## kusachiite (Bi2CuO4)
r2SCAN results
weighted surface energy of the Wulff shape: 0.60 J/m^2
flatness of the equilibrium crystal shape: 1.32
degree of elongation of the equilibrium particle shape: 1
formation energy of a 5-nanometer particle: -1.085 eV per atom

## Tl2GeO3 (space group Aem2)
r2SCAN results
magnetic moment: 0.00 μB/atom

## Na15Mg4Al7Sn4O30 (space group C2, no. 5), (0 0 1) slab
r2SCAN results
ionization energy: 1.67 eV

## Li2PtO3 (space group C2/m, no. 12)
HSE06 results
mean atomic volume: 9.2 Å^3/atom

## Ca6Cu6BiSbP4 (space group P-6, no. 174)
r²SCANh results
magnetic moment: 0.00 μB/atom

## HfRu2Ta3O12 (space group Cmm2, no. 35)
r2SCAN results
formation energy from the elements: -2.60 eV per atom

## ScMnCo (space group Imma, no. 74), (0 0 1) slab
r2SCAN results
work function Φ: 3.42 eV

## CuAu-ordered AgInSe2 (space group P-4m2), neutral Ag vacancy, Ag-rich
r²SCAN+rVV10 results
formation energy E_f: 0.47 eV